Simulation summary

We ran rev-vdW-DF2 on Bi substituting for Te (site 1 of 3) in WMoSTe3 in P3m1 (1 in 12) (remark: doubtful: the moment doesn't fit the electron count, so bands are partly filled on this k-mesh) and found that its net spin magnetic moment per cell is 0.628 μ_B and its maximum local spin moment is 0.080 μ_B.
We ran rev-vdW-DF2 on a neutral gallium vacancy (site 2 of 3) in InGa₃S₄ in P3m1 (supercell of 32 atoms) (remark: doubtful: the moment doesn't fit the electron count, so bands are partly filled on this k-mesh) and found that its net spin magnetic moment per cell is 0.781 μ_B and its maximum local spin moment is 0.068 μ_B.
When boron substituting for germanium in SnGeSiN₄ in P2₁/m (x_B = 25%) is calculated with r2SCAN meta-GGA, the net spin magnetic moment per cell is 1 μ_B and the maximum local spin moment is 0.331 μ_B.
We ran DFT-LDA on a neutral Hg vacancy (site 2 of 3) in Mg3CdHg5Zn3S12 in P31m (24-atom cell) (remark: doubtful: the moment doesn't fit the electron count, so bands are partly filled on this k-mesh) and found that its net spin magnetic moment per cell is 1.347 μ_B and its maximum local spin moment is 0.153 μ_B.
When a neutral gallium vacancy (site 2 of 2) in Ga₂InN₃ in P3m1 (supercell of 24 atoms) is calculated with PBE+D3 (remark: doubtful: the moment doesn't fit the electron count, so bands are partly filled on this k-mesh), the net spin magnetic moment per cell is 2.88 μ_B and the maximum local spin moment is 0.261 μ_B.
We ran r2SCAN meta-GGA on tellurium substituting for chlorine in thallium chloride in Cmcm (substituted fraction x = 1/12) and found that its net spin magnetic moment per cell is 0.996 μ_B and its maximum local spin moment is 0.350 μ_B.
When the neutral hydrogen interstitial in marcasite iron disulfide in Pnnm (supercell of 24 atoms) is calculated with DFT-LDA (remark: doubtful: the moment doesn't fit the electron count, so bands are partly filled on this k-mesh), the net spin magnetic moment per cell is 0.875 μ_B and the maximum local spin moment is 0.361 μ_B.
We ran r2SCAN meta-GGA on the neutral hydrogen interstitial in aluminum fluoride in Pm-3m (supercell of 32 atoms) and found that its net spin magnetic moment per cell is 1 μ_B and its maximum local spin moment is 0.394 μ_B.
We ran r2SCAN meta-GGA on a neutral lanthanum vacancy in hexagonal lanthanum chloride in P6₃/m (supercell of 24 atoms) and found that its net spin magnetic moment per cell is 3 μ_B and its maximum local spin moment is 0.356 μ_B.
When a neutral zirconium vacancy (site 2 of 2) in Zr₂GeSiO₈ in I-4 (supercell of 24 atoms) is calculated with WC, the net spin magnetic moment per cell is 4 μ_B and the maximum local spin moment is 0.727 μ_B.
When cadmium substituting for gallium in InGaAl₂O₆ in R3 (substituted fraction x = 1/4) is calculated with r2SCAN meta-GGA, the net spin magnetic moment per cell is 1 μ_B and the maximum local spin moment is 0.116 μ_B.
When a neutral hafnium vacancy in hafnium titanate in Pmn2₁ (supercell of 24 atoms) is calculated with DFT (PBE), the net spin magnetic moment per cell is 4 μ_B and the maximum local spin moment is 0.819 μ_B.
We ran r2SCAN meta-GGA on manganese substituting for silver in rock-salt silver chloride (substituted fraction x = 1/16) (remark: doubtful: the moment doesn't fit the electron count, so bands are partly filled on this k-mesh) and found that its net spin magnetic moment per cell is 4.963 μ_B and its maximum local spin moment is 4.530 μ_B.
We ran DFT (PBE) on antimony substituting for sulfur (next to 3 Cr and 1 Cu) in CuAlCr₄S₈ in I-4m2 (substituted fraction x = 1/16) and found that its net spin magnetic moment per cell is 22.99 μ_B and its maximum local spin moment is 2.921 μ_B.
When neutral interstitial oxygen in CuIn₂O₄ in Fd-3m (supercell of 28 atoms) is calculated with DFT (PBE), the net spin magnetic moment per cell is 1.999 μ_B and the maximum local spin moment is 0.557 μ_B.
When a neutral indium antisite on the arsenic site (site 1 of 5) in In₂Ga₃As₅ in P1 (supercell of 30 atoms) is calculated with DFT (PBEsol) (remark: doubtful), the net spin magnetic moment per cell is 0.444 μ_B and the maximum local spin moment is 0.068 μ_B.
We ran r2SCAN meta-GGA on a neutral zinc vacancy in zincochromite (zinc chromite) (supercell of 28 atoms) (remark: not the ground state) and found that its net spin magnetic moment per cell is 22 μ_B and its maximum local spin moment is 2.754 μ_B.
We ran r2SCAN meta-GGA on a neutral barium vacancy in BaLi₂GeS₄ in I-42m (supercell of 32 atoms) and found that its net spin magnetic moment per cell is 1.926 μ_B and its maximum local spin moment is 0.122 μ_B.
We ran WC on a neutral N vacancy (site 2 of 2) in β-Si3N4 in P63/m (28-atom cell) and found that its net spin magnetic moment per cell is 1 μ_B and its maximum local spin moment is 0.200 μ_B.
When Sb substituting for Pb in HPbOCl in Pnma (1 in 8) is calculated with r2SCAN meta-GGA, the net spin magnetic moment per cell is 1 μ_B and the maximum local spin moment is 0.355 μ_B.
When neutral interstitial phosphorus in InGaPAs in Cm (supercell of 36 atoms) is calculated with DFT-LDA (remark: doubtful: the moment doesn't fit the electron count, so bands are partly filled on this k-mesh), the net spin magnetic moment per cell is 0.750 μ_B and the maximum local spin moment is 0.286 μ_B.
We ran PBE+D3(BJ) on phosphorus substituting for selenium in Al₂SeS in P-6m2 (doped at 1 in 8, biaxially strained by -2.25% in the (0001) plane) (remark: doubtful: the moment doesn't fit the electron count, so bands are partly filled on this k-mesh) and found that its net spin magnetic moment per cell is 0.556 μ_B and its maximum local spin moment is 0.058 μ_B.
We ran DFT (PBE) on a neutral H interstitial in Pb2HfTiO6 in I4mm (30-atom cell) (remark: doubtful) and found that its net spin magnetic moment per cell is 0.130 μ_B and its maximum local spin moment is 0.221 μ_B.
When the neutral hydrogen interstitial in MgCdSe₂ in P3m1 (supercell of 36 atoms) is calculated with HSE06 hybrid DFT (remark: doubtful), the net spin magnetic moment per cell is 1 μ_B.